* CaCoIn2 in Cmcm: PBEsol+DMFT largest lasting moment of a d shell in the paramagnet 0.429 μB, largest instantaneous moment of a d shell 1.417 μB, mass enhancement of the quasiparticles 1.510
* C12H10CuN12 in P-1, (001)-plane biaxial strain: -1.5%: PBEsol+DMFT largest lasting moment of a d shell in the paramagnet 0.710 μB, largest instantaneous moment of a d shell 0.871 μB
* HfTaMn2 in Cmmm: PBEsol+DMFT largest lasting moment of a d shell in the paramagnet 0.278 μB, largest instantaneous moment of a d shell 1.829 μB, mass enhancement of the quasiparticles 1.332
* NbAu in P4/mmm, (001)-plane biaxial strain: -1%: PBEsol+DMFT largest lasting moment of a d shell in the paramagnet 0.144 μB, largest instantaneous moment of a d shell 1.759 μB, mass enhancement of the quasiparticles 1.127